Q: What does harmonic transition-state theory on optB88-vdW//rev-vdW-DF2 give for PF$_3$* → PF$_2$* + F* on Al/Ru-terminated RuAl(110) (remark: the same calculation in rev-vdW-DF2 missed its lab check on barriers)?
A: The log10 of the forward rate constant in s⁻¹ (200 °C) is 7.1, the log10 of the forward rate constant in s⁻¹ (300 °C) is 8.2, the log10 of the forward rate constant in s⁻¹ (400 °C) is 8.9, the log10 of the backward rate constant in s⁻¹ (300 °C, per site at unit coverages) is 3.3 and the log10 of the reaction probability per collision from the gas (300 °C) is 0.0.

Q: What does harmonic transition-state theory on optB88-vdW//rev-vdW-DF2 give for the reaction Al(C$_2$H$_5$)$_3$* → Al(C$_2$H$_5$)$_2$* + C$_2$H$_5$* on Al-terminated θ-CuAl$_2$(001) precovered with 2.2 hfac per nm² (1.83 nm² cell, hfac: hexafluoroacetylacetonate) (remark: the same calculation in rev-vdW-DF2 missed its lab check on clean surfaces' barriers; the layer rearranges into a lower form than its reference; the barrier may be too high, as the path starts above the reactants' lowest state; the surface itself rearranges; counts from the reactant's rearranged layer; the top may be too high, as its layer is in a higher form than the reactant's; the search may have missed a lower arrangement of the layer; only an estimate, as no saddle converged; may be too fast, as any rise to the separated fragments isn't counted)?
A: The log10 of the forward rate constant in s⁻¹ (200 °C) is 6.3, the log10 of the forward rate constant in s⁻¹ (300 °C) is 7.1 and the log10 of the forward rate constant in s⁻¹ (400 °C) is 7.7.

Task: estimate the harmonic transition-state theory on rev-vdW-DF2 result for the elementary step CF$_4$* + * → CF$_3$* + F* on Rh(100) (remark: this method missed its lab check on barriers; the program warned about an electronic state).
Answer: log10 of the forward rate constant in s⁻¹ (200 °C) -4.8, log10 of the forward rate constant in s⁻¹ (300 °C) -1.6, log10 of the forward rate constant in s⁻¹ (400 °C) 0.7, log10 of the backward rate constant in s⁻¹ (300 °C, per site at unit coverages) -5.5 and log10 of the reaction probability per collision from the gas (300 °C) -15.1

Task: estimate the harmonic transition-state theory on RPBE//rev-vdW-DF2 result for the H-elimination step BH$_2$N(C(CH$_3$)(NCH$_3$))(CH$_3$)(ad) → BHN(C(CH$_3$)(NCH$_3$))(CH$_3$)(ad) + H(ad) on Ru(0001) (remark: a lower, chelated state may have been missed).
Answer: log10 of the forward rate constant in s⁻¹ (200 °C) 12.3, log10 of the forward rate constant in s⁻¹ (300 °C) 12.5 and log10 of the forward rate constant in s⁻¹ (400 °C) 12.7

Q: What does harmonic transition-state theory on RPBE//rev-vdW-DF2 give for the reaction SiHCl3* → SiHCl2* + Cl* on Si-terminated CoSi2(111) precovered with 2.7 Me-amd per nm² (1.49 nm² cell, Me-amd: N,N'-dimethylacetamidinate) (remark: the layer has a lower arrangement that the search missed; the barrier may be too low, as DFT didn't follow the whole path; the reactant is unbound in this method, so this means little)?
A: The log10 of the forward rate constant in s⁻¹ (200 °C) is 1.3, the log10 of the forward rate constant in s⁻¹ (300 °C) is 3.5 and the log10 of the forward rate constant in s⁻¹ (400 °C) is 5.0.

Task: estimate the harmonic transition-state theory on rev-vdW-DF2 result for 1,5-cyclooctadiene* + O* → cyclo[CH$_2$CH$_2$CHCHCH$_2$CHCHCH]* + OH* over Ir(100) (cod: 1,5-cyclooctadiene) (remark: this method missed its lab check on barriers).
Answer: log10 of the forward rate constant in s⁻¹ (200 °C, per site at unit coverages) 3.4, log10 of the forward rate constant in s⁻¹ (300 °C, per site at unit coverages) 5.0, log10 of the forward rate constant in s⁻¹ (400 °C, per site at unit coverages) 6.1 and log10 of the backward rate constant in s⁻¹ (300 °C, per site at unit coverages) -0.8

Q: What does harmonic transition-state theory on rev-vdW-DF2 give for the reaction CH3OH* + Cl* → CH3O* + HCl* on Mo(321) precovered with 7.2 Cl per nm² (1.11 nm² cell) (remark: this method missed its lab check on clean surfaces' barriers; the barrier may be too high, as the path starts above the reactants' lowest state)?
A: The log10 of the forward rate constant in s⁻¹ (200 °C, per site at unit coverages) is 1.7, the log10 of the forward rate constant in s⁻¹ (300 °C, per site at unit coverages) is 3.5, the log10 of the forward rate constant in s⁻¹ (400 °C, per site at unit coverages) is 4.8 and the log10 of the backward rate constant in s⁻¹ (300 °C, per site at unit coverages) is 8.2.

Q: What does harmonic transition-state theory on rev-vdW-DF2 give for dissociation of adsorbed CH$_3$CH(CH$_3$)CH$_3$ into CH$_3$CH(CH$_2$)CH$_3$* and H* on Al-terminated NiAl(100) (remark: this method missed its lab check on barriers)?
A: The log10 of the forward rate constant in s⁻¹ (200 °C) is 2.9, the log10 of the forward rate constant in s⁻¹ (300 °C) is 4.4, the log10 of the forward rate constant in s⁻¹ (400 °C) is 5.6, the log10 of the backward rate constant in s⁻¹ (300 °C, per site at unit coverages) is -0.7 and the log10 of the reaction probability per collision from the gas (300 °C) is -7.6.